Simulation summary

According to TM, Co2Rh2RuAg (space group #25) (1 + 1 superlattice) has a calculated band-gap energy of 0.0 eV.
At the HSE level, Cd2ScLaCs2S6 (space group #12) (1 + 1 superlattice) shows a median optical transition energy of 7.041 eV.
At the GGA-PBEsol level, FeMo2Mn2 (space group #85) (2 + 2 superlattice) shows a magnetic moment of 0.9 μB per atom.
According to r²SCAN, TaPt2Ni (space group I4/mmm) has a unit cell dimension a of 3.858 angstrom, a lattice parameter c of 7.801 angstrom, a density ρ of 18.01 g/cm3, an average nearest-neighbour interatomic distance of 2.728 angstrom and an average bond length from Pt to its 12 closest atoms of 2.738 angstrom.
At the PBEsol+DMFT level, Bi2CoY (space group #129) shows a calculated band-gap energy of 0.0 eV.
According to r²SCAN, Al2Ru3Ti (space group #65) has a ΔEf of -0.8 eV/atom.
At the MACE-MPA-0 (machine-learned potential) level, Co2Ta2TiZr (space group #67) (2 + 2 superlattice) shows a B0 of 175 GPa.
At the HSE level, CuZr2AsP (space group #156) (2 + 2 superlattice) (remark: doubtful: the average over energy may be far from the value at the Fermi level itself, and can even change the other way) shows an average DOS within approximately ±0.4 eV of the Fermi level of 0.359 states/eV per atom.